Simulation summary

Crystal & Space group & Functional & Result \\
\hline
MgLuPdAg & F-43m & r²SCAN & DOS near E$_F$ (about ±0.2 eV) 0.558 states/eV per atom; average v$_F$ 7.115 10⁵ m/s; free-carrier plasma energy averaged over all directions 6.701 eV; directionally averaged resistivity–mean free path product 8.846 10⁻¹⁶ Ω m² \\
Nb2Cu3 & Immm & vdW-DF2 & DOS near E$_F$ (about ±0.2 eV) 0.788 states/eV per atom \\